formula & space group & system & functional & remark & result \\
\hline
tetragonal Pd5BiAs & P4/mmm, tetragonal & neutral point defect Bi_As, supercell of 28 atoms & DFT (r2SCAN) & - & density of states within about 0.4 eV of the Fermi level 0.502 states/eV per atom \\
(110) tetragonal TiHfCN surface & P4/mmm, tetragonal & 8.8-Å-thick slab & optB88-vdW & - & work function 3.38 eV \\
(010) orthorhombic Ca2ZrO4 surface & Pbam, orthorhombic & 19.6-Å-thick slab & r2SCAN+D3(BJ)-ATM & - & electron affinity 1.15 eV \\
monoclinic Zr3Pd3PtAs4 & Cm, monoclinic & - & DFT-PBEsol & - & mean electron effective mass 0.42 m_e \\
triclinic diantimony trisulfide & P-1, triclinic & atomically thin sheet, 2-layer stack & HSE06+D3 & - & mean electron effective mass 0.68 m_e \\
LaScNi2Si2 & P-3m1 & - & DFT-PBEsol & - & formation energy -0.85 eV/atom \\
monoclinic NbV3B4 & Cm, monoclinic & - & DFT (r2SCAN) & - & volume 9.7 Å³/atom \\
hexagonal MgGdIn & P-62m, hexagonal & neutral point defect Ar_i, supercell of 27 atoms & DFT (r2SCAN) & - & net spin moment of the cell 65.15 μB; largest spin moment on one atom 6.913 μB \\
BaPdSiGe2 & I4mm & - & DFT (LDA) & - & density of states within about 0.2 eV of the Fermi level 0.391 states/eV per atom \\
tetragonal ordered Sn0.8Ge0.2Te & I4, tetragonal & - & hybrid DFT (HSE06) & - & formation energy -0.22 eV/atom \\
orthorhombic Ga7P3As4 & Imm2, orthorhombic & point defect Sn_Ga (site 4 of 7), on 1 of 14 sublattice sites & DFT (r2SCAN) & - & lattice constant a 4.000 Å; lattice constant b 3.969 Å; lattice constant c 39.13 Å; mean distance from the doped site to its 4 nearest neighbours 2.583 Å; change in volume per atom 2.547 % \\
(100) tetragonal Cs2CaI4 surface & I4/mmm, tetragonal & 9.1-Å-thick slab & hybrid DFT (HSE06) & - & surface energy 0.11 J/m2 \\
fluorite-type PtSn2 & Fm-3m, cubic & point defect Mo_Sn, on 1 of 16 sublattice sites & WC & doubtful: it includes the strain energy of another functional's geometry & substitution energy 1.91 eV \\
Cu2GeS3 & Cmc21 & (110) surface, 11.1 Å film & DFT (LDA) & doubtful: it includes the strain energy of another functional's geometry & surface energy 0.56 J/m2 \\
(11-20) rhombohedral Sc4Pt2AuAg surface & R-3m, rhombohedral & 11.7-Å-thick slab & DFT-PBEsol & - & surface energy 1.28 J/m2 \\
rhombohedral PtNi3GeSi3 & R3, rhombohedral & - & DFT (r2SCAN) & - & lattice constant a 6.493 Å; lattice constant c 8.162 Å \\
monoclinic AgNCO & P21/m, monoclinic & point defect As_Ag, on 1 of 8 sublattice sites & r2SCAN+rVV10 & - & net spin moment of the cell 2 μB; largest spin moment on one atom 0.608 μB \\
Ti2PdN & R-3m & (11-20) surface, 5.9 Å film & hybrid DFT (HSE06) & - & density of states within about 0.2 eV of the Fermi level 0.532 states/eV per atom \\
GeSi2C3 & Cm & neutral Ge-on-C antisite (site 1 of 3), 54-atom cell & DFT (LDA) & - & calculated widest gap near the Fermi level 0.377 eV; calculated gap between filled and empty levels 0.377 eV \\
trigonal Cs3As2Cl9 & P-3m1, trigonal & point defect K_Cs (site 2 of 2), doped with 16.7% potassium & hybrid DFT (HSE06) & - & calculated widest gap near the Fermi level 3.434 eV; calculated gap between filled and empty levels 3.434 eV \\
CoPd2Cu3Sn2 & Pmmm & - & DFT (r2SCAN) & - & volume 14.4 Å³/atom \\
(100) tetragonal Be2SnGeP4 surface & I-4, tetragonal & 5.3-Å-thick slab & DFT-PBEsol & doubtful: the cells may differ in a second way, such as a distortion that only some of them made, so their differences needn't come from the stated change & calculated smallest direct gap 0.601 eV \\
rhombohedral Li2OsCl6 & R-3, rhombohedral & - & rVV10 & - & volume 20.9 Å³/atom \\
(110) tetragonal Nb2Au3 surface & I4/mmm, tetragonal & 4.1-Å-thick slab & HSEsol & - & density of states within about 0.2 eV of the Fermi level 0.736 states/eV per atom \\
monoclinic HgAlGaSe2 & C2/m, monoclinic & - & DFT (r2SCAN) & doubtful & mean electron effective mass 0.32 m_e \\
monoclinic ordered GeS0.25Se0.75 & P21/m, monoclinic & atomically thin sheet, 1-layer slab & r2SCAN+rVV10 & doubtful: it relaxed to a cell whose proportions differ from the given one's by over 8% & electron affinity 3.35 eV \\
Cd2OSe & Cmc21 & (110) surface, 7.2 Å film & hybrid DFT (HSE06) & doubtful: the cells may differ in a second way, such as a distortion that only some of them made, so their differences needn't come from the stated change & calculated smallest direct gap 2.171 eV \\
tetragonal BaAgGaGe2 & I-4m2, tetragonal & - & OFR2 & - & density of states within about 0.2 eV of the Fermi level 0.274 states/eV per atom \\
orthorhombic Ti3VN4 & Cmmm, orthorhombic & - & mBEEF & - & density of states within about 0.4 eV of the Fermi level 0.481 states/eV per atom \\
monoclinic BaSrCaPbSe4 & P2/m, monoclinic & - & MACE-MPA-0 (machine-learned potential) & - & transverse speed of sound in a polycrystal 2.214 km/s; elastic Debye temperature 231.6 K \\
γ-H4NBr & P4/nmm, tetragonal & atomically thin sheet, 1-layer slab & DFT (LDA) & - & electron affinity 2.54 eV \\
tetragonal MgCdGe2P4 & I-4, tetragonal & point defect Ag_Cd, on 1 of 5 sublattice sites & r2SCAN+rVV10 & - & substitution energy 1.27 eV \\